At the r²SCAN + a Boltzmann size-effect model level, C14 Laves phase Os2Lu ((10-11) surface orientation, in-plane transport direction orthogonal to [-12-10], no grain boundaries, purely diffuse surface scattering) (remark: not checked against measurements; its bulk resistivity comes from a calculation that missed its lab check; the mean free path is too short for Boltzmann transport to be reliable) shows a square-wire resistivity at 295 K and 5 nm linewidth of 78.4 micro-ohm cm, a square-wire resistivity at 295 K and 10 nm linewidth of 70.3 micro-ohm cm and a square-wire resistivity at 295 K and 20 nm linewidth of 66.3 micro-ohm cm.

According to r²SCAN + a Boltzmann size-effect model, CoW2B2 [Immm] ((100) surface orientation, in-plane transport direction orthogonal to [010], no grain boundaries, purely diffuse surface scattering) (remark: not checked against measurements; its bulk resistivity comes from a calculation that missed its lab check) has a square-wire resistivity at 295 K and 5 nm linewidth of 58.8 micro-ohm cm, a square-wire resistivity at 295 K and 10 nm linewidth of 41.0 micro-ohm cm and a square-wire resistivity at 295 K and 20 nm linewidth of 32.4 micro-ohm cm.

According to PBEsol + a Boltzmann size-effect model, hexagonal RuHfP ((10-11) surface orientation, [-12-10] transport direction, no grain boundaries, purely diffuse surface scattering) (remark: not checked against measurements; its bulk resistivity comes from a calculation that missed its lab check; the lattice has imaginary phonons at 295 K in one or more functionals; the mean free path is too short for Boltzmann transport to be reliable) has a square-wire resistivity at 295 K and 5 nm linewidth of 504 micro-ohm cm, a square-wire resistivity at 295 K and 10 nm linewidth of 462 micro-ohm cm and a square-wire resistivity at 295 K and 20 nm linewidth of 443 micro-ohm cm.

At the r²SCAN + a Boltzmann size-effect model level, Ni3Si [Pm-3m] ((110) top surface, current in that plane and perpendicular to [001], single crystal with fully diffuse surfaces) (remark: not checked against measurements; its bulk resistivity comes from a calculation that missed its lab check) shows a square-wire resistivity at 295 K and 5 nm linewidth of 83.8 micro-ohm cm, a square-wire resistivity at 295 K and 10 nm linewidth of 60.3 micro-ohm cm and a square-wire resistivity at 295 K and 20 nm linewidth of 47.8 micro-ohm cm.

According to r²SCAN + spin-orbit coupling + a Boltzmann size-effect model, B20 PtAl [P213] (averaged over orientations, single crystal with fully diffuse surfaces) (remark: not checked against measurements; its bulk resistivity comes from a calculation that missed its lab check; leaves out conduction by topological surface states) has a square-wire resistivity at 295 K and 5 nm linewidth of 108 micro-ohm cm, a square-wire resistivity at 295 K and 10 nm linewidth of 68.9 micro-ohm cm, a square-wire resistivity at 295 K and 20 nm linewidth of 48.6 micro-ohm cm and a square-wire resistivity at 295 K and 50 nm linewidth of 36.4 micro-ohm cm.

According to r²SCAN + a Boltzmann size-effect model, Ru3ScC [Pm-3m] ((001) surface orientation, in-plane transport direction orthogonal to [100], no grain boundaries, purely diffuse surface scattering) (remark: not checked against measurements; its bulk resistivity comes from a calculation that missed its lab check) has a square-wire resistivity at 295 K and 5 nm linewidth of 47.6 micro-ohm cm, a square-wire resistivity at 295 K and 10 nm linewidth of 30.0 micro-ohm cm and a square-wire resistivity at 295 K and 20 nm linewidth of 21.2 micro-ohm cm.

According to r²SCAN + a Boltzmann size-effect model, α-calcium ((001) surface orientation, in-plane transport direction orthogonal to [110], no grain boundaries, purely diffuse surface scattering) (remark: not checked against measurements) has a square-wire resistivity at 295 K and 5 nm linewidth of 30.6 micro-ohm cm, a square-wire resistivity at 295 K and 10 nm linewidth of 18.4 micro-ohm cm and a square-wire resistivity at 295 K and 20 nm linewidth of 12.1 micro-ohm cm.

According to r²SCAN + a Boltzmann size-effect model, Al2Mg [I4_1/amd] ((001) surface orientation, [100] transport direction, no grain boundaries, purely diffuse surface scattering) (remark: not checked against measurements; its bulk resistivity comes from a calculation that missed its lab check) has a square-wire resistivity at 295 K and 5 nm linewidth of 18.7 micro-ohm cm, a square-wire resistivity at 295 K and 10 nm linewidth of 12.1 micro-ohm cm and a square-wire resistivity at 295 K and 20 nm linewidth of 8.62 micro-ohm cm.

At the PBEsol + a Boltzmann size-effect model level, Cu3Pt [Pm-3m] (orientation-averaged, single crystal, diffuse surface scattering (p = 0)) (remark: not checked against measurements; its bulk resistivity comes from a calculation that missed its lab check) shows a square-wire resistivity at 295 K and 5 nm linewidth of 21.1 micro-ohm cm, a square-wire resistivity at 295 K and 10 nm linewidth of 12.3 micro-ohm cm, a square-wire resistivity at 295 K and 20 nm linewidth of 7.80 micro-ohm cm and a square-wire resistivity at 295 K and 50 nm linewidth of 5.04 micro-ohm cm.

At the r²SCAN + a Boltzmann size-effect model level, Pd2YSi2 [I4/mmm] ((001) surface orientation, [100] transport direction, no grain boundaries, purely diffuse surface scattering) (remark: not checked against measurements; its bulk resistivity comes from a calculation that missed its lab check) shows a square-wire resistivity at 295 K and 5 nm linewidth of 55.6 micro-ohm cm, a square-wire resistivity at 295 K and 10 nm linewidth of 37.8 micro-ohm cm and a square-wire resistivity at 295 K and 20 nm linewidth of 28.8 micro-ohm cm.

At the PBEsol + a Boltzmann size-effect model level, Al2Pt3Sr [P6/mmm] ((11-20) surface orientation, [0001] transport direction, no grain boundaries, purely diffuse surface scattering) (remark: not checked against measurements; its bulk resistivity comes from a calculation that missed its lab check; the lattice has imaginary phonons at 295 K in one or more functionals) shows a square-wire resistivity at 295 K and 5 nm linewidth of 11.0 micro-ohm cm, a square-wire resistivity at 295 K and 10 nm linewidth of 7.99 micro-ohm cm and a square-wire resistivity at 295 K and 20 nm linewidth of 6.50 micro-ohm cm.

According to PBEsol + a Boltzmann size-effect model, hexagonal close-packed zinc (orientation-averaged, single crystal, diffuse surface scattering (p = 0)) (remark: not checked against measurements) has a square-wire resistivity at 295 K and 5 nm linewidth of 24.1 micro-ohm cm, a square-wire resistivity at 295 K and 10 nm linewidth of 14.7 micro-ohm cm, a square-wire resistivity at 295 K and 20 nm linewidth of 9.97 micro-ohm cm and a square-wire resistivity at 295 K and 50 nm linewidth of 7.12 micro-ohm cm.

At the r²SCAN + a Boltzmann size-effect model level, AlB2-type tantalum diboride ((10-10) surface orientation, in-plane transport direction orthogonal to [-12-10], no grain boundaries, purely diffuse surface scattering) (remark: not checked against measurements; its bulk resistivity comes from a calculation that missed its lab check) shows a square-wire resistivity at 295 K and 5 nm linewidth of 22.6 micro-ohm cm, a square-wire resistivity at 295 K and 10 nm linewidth of 16.6 micro-ohm cm and a square-wire resistivity at 295 K and 20 nm linewidth of 13.7 micro-ohm cm.

At the RPBE + a Boltzmann size-effect model level, SnAuCu [I4/mmm] (orientation-averaged, single crystal, diffuse surface scattering (p = 0)) (remark: not checked against measurements; its bulk resistivity comes from a calculation that missed its lab check) shows a square-wire resistivity at 295 K and 5 nm linewidth of 36.6 micro-ohm cm, a square-wire resistivity at 295 K and 10 nm linewidth of 25.0 micro-ohm cm, a square-wire resistivity at 295 K and 20 nm linewidth of 19.2 micro-ohm cm and a square-wire resistivity at 295 K and 50 nm linewidth of 15.9 micro-ohm cm.

At the r²SCAN + a Boltzmann size-effect model level, SrNi2Ge [P63/mmc] ((10-10) top surface, current in that plane and perpendicular to [-12-10], single crystal with fully diffuse surfaces) (remark: not checked against measurements; its bulk resistivity comes from a calculation that missed its lab check) shows a square-wire resistivity at 295 K and 5 nm linewidth of 445 micro-ohm cm, a square-wire resistivity at 295 K and 10 nm linewidth of 260 micro-ohm cm and a square-wire resistivity at 295 K and 20 nm linewidth of 169 micro-ohm cm.

According to PBEsol + a Boltzmann size-effect model, Al2RhLi [Fm-3m] (orientation-averaged, single crystal, diffuse surface scattering (p = 0)) (remark: not checked against measurements; its bulk resistivity comes from a calculation that missed its lab check) has a square-wire resistivity at 295 K and 5 nm linewidth of 24.5 micro-ohm cm, a square-wire resistivity at 295 K and 10 nm linewidth of 16.3 micro-ohm cm, a square-wire resistivity at 295 K and 20 nm linewidth of 12.1 micro-ohm cm and a square-wire resistivity at 295 K and 50 nm linewidth of 9.73 micro-ohm cm.